SCC-DFTB (tight binding) predicts that silicon-III (ε_biax = +1% in the (001) plane) has an energy difference ΔE with respect to the unstrained lattice of 2.522 meV atom⁻¹ and an average in-plane stress (tensile positive) of 2.142 GPa.
GGA-PBE gives trigonal Zn₂SSe (P3m1, #156) a cell parameter a of 3.946 Å, a c-axis lattice parameter of 6.480 Å, a crystal density of 4.596 g/cm^3, an average nearest-neighbour interatomic distance of 2.390 Å, a shortest Se nearest-neighbour distance of 2.450 Å and a maximum first-shell Se–neighbour separation r_max of 2.487 Å.
GGA-PBE gives InGaPAs (Pmm2) (-0.75% biaxial strain in the (001) plane) (remark: without LO-TO splitting) a highest Γ-point phonon frequency of 310 1/cm.
GGA-PBEsol predicts that tetragonal NbScSr₂O₆ (I4/m, #87) (under uniaxial strain of +3% in the [100] direction) has an energy difference ΔE with respect to the unstrained lattice of 7.170 meV atom⁻¹ and a σ (uniaxial, tension positive) of 6.111 GPa.